{"compound": "CaGa", "space_group": "Cmcm", "system": "(150) surface", "method": "r²SCAN+rVV10", "γ_surf [J m-2]": 0.9}
{"compound": "MnCr2O8", "space_group": "No. 58", "system": "temperature: 300", "method": "r²SCAN+U", "four-phonon scattering fraction for heat-carrying modes at 300 K from the Boltzmann transport equation with r2SCAN+U [%]": 17.0, "Λ50 (r2SCAN+U phonon BTE, 300 K) [nm]": 32.6}
{"compound": "KTlGeS3", "space_group": "No. 12", "method": "r²SCAN+rVV10", "shear modulus G [GPa]": 8, "E [GPa]": 21}
{"compound": "AlMoO3", "space_group": "No. 15", "method": "r²SCAN+U", "Λ50 (r2SCAN+U phonon BTE, 300 K) [nm]": 128.4, "four-phonon scattering fraction for heat-carrying modes at 300 K from the Boltzmann transport equation with r2SCAN+U [%]": 3.5}
{"compound": "NaGe2N3", "space_group": "Cmc21", "method": "r2SCAN meta-GGA", "calculated Eg^dir [eV]": 3.24}
{"compound": "Ba3Si4P6", "space_group": "No. 11", "method": "HSE06 hybrid DFT", "calculated Eg^dir [eV]": 1.06}
{"compound": "MgNiSi2O6", "space_group": "C2/c", "method": "r²SCAN+U, with HSE06's ε∞", "ω_max(Γ) with LO–TO splitting [cm^-1]": 1133}
{"compound": "ScSbTe3", "space_group": "R3m", "method": "r²SCAN+rVV10", "remark": "without LO-TO splitting", "ω_max(Γ) [cm^-1]": 240}
{"compound": "RuNbO4", "space_group": "I41md", "system": "(100) surface", "method": "r2SCAN meta-GGA", "γ_surf [J m-2]": 1.1}
{"compound": "SrBi2O6", "space_group": "No. 162", "method": "Boltzmann equation in the hybrid HSE06", "relative coherence contribution to the lattice thermal conductivity at 300 K (BTE, HSE06) [%]": 2.63, "anisotropy factor κ_lat(max)/κ_lat(min) at T = 300 K from the BTE with the HSE06 hybrid functional": 2.19, "phonon thermal conductivity κph in the direction where it is lowest, from the Boltzmann equation with HSE06 at 300 K [W/m·K]": 3.51, "mean relative phonon linewidth at 300 K (BTE, HSE06) [%]": 1.39, "orientationally averaged κph at T = 300 K from the BTE with HSE06 force constants [W/m·K]": 6.30, "isotropically averaged κph for 20 nm grains at 300 K at the HSE06 level [W/m·K]": 2.45}
{"compound": "ordered In0.75Ga0.25N", "space_group": "No. 8", "system": "temperature: 900, bands: hse06, doping: 19", "method": "r²SCAN's bands fitted to HSE06's (with spin-orbit coupling)", "band gap (+) or band overlap (−) of the band structure used, in HSE06 with SOC [eV]": 1.02}
{"compound": "Mg2Ag6In", "space_group": "No. 136", "system": "gap: HSE06", "method": "Meep, on r²SCAN", "reticle-induced offset in best focus between two pitches [nm]": 15.8, "dense-line contrast of the mask [%]": 95.4}
{"compound": "(211) Zr5AlPb2 surface", "space_group": "No. 140", "method": "r2SCAN meta-GGA", "vacuum work function [eV]": 3.4}
{"compound": "stannite-type Ag2ZnSnS4", "method": "HSE06 hybrid DFT", "300 K lattice thermal conductivity (LTC) along a from the Peierls–Boltzmann equation using HSE06 [W/m·K]": 2.30, "lattice thermal conductivity along the b axis at 300 K from the Boltzmann transport equation with HSE06 [W/m·K]": 2.30, "c-axis lattice thermal conductivity at 300 K from the Boltzmann transport equation with HSE06 [W/m·K]": 1.73, "Λ at κ_cum/κL = 0.5 (HSE06 phonon BTE, 300 K) [nm]": 26.2, "mean lattice contribution to the thermal conductivity at 300 K with all elements monoisotopic (Boltzmann equation, HSE06) [W/m·K]": 2.13, "four-phonon scattering fraction for heat-carrying phonons at 300 K (BTE, HSE06) [%]": 28.5}
{"compound": "ScGa2", "space_group": "No. 65", "method": "r2SCAN meta-GGA", "calculated bandgap [eV]": 0.0}
{"compound": "TiGeO4", "space_group": "No. 113", "system": "temperature: 300, mass of: Ge, mass: 47.9", "method": "Boltzmann equation in r²SCAN, with Ge's mass set to 47.9", "off-diagonal share of the phonon thermal conductivity at 300 K from r2SCAN Boltzmann transport with one atomic species assigned a different mass [%]": 10.61, "4-phonon to total scattering rate ratio τ_4ph⁻¹/τ_tot⁻¹ for heat-carrying modes with one element's mass rescaled (phonon BTE, r2SCAN, 300 K) [%]": 13.8, "phonon MFP at 50% κL accumulation at 300 K from the r2SCAN BTE with the atomic mass of one element modified [nm]": 9.2, "BTE-calculated LTC along the a axis at 300 K using r2SCAN with one element assigned a different mass [W/m·K]": 8.82, "b-axis lattice thermal conductivity at 300 K (BTE, r2SCAN) with the atomic mass of one element changed [W/m·K]": 8.82, "r²SCAN Boltzmann transport lattice thermal conductivity κ_lat along c at 300 K with an artificial mass for one element [W/m·K]": 8.72}